1. TaAl3 (I4/mmm), D022 structure, in shear on (110) along [1-10], other stresses relaxed: DFT-r2SCAN G (small strain) 84 GPa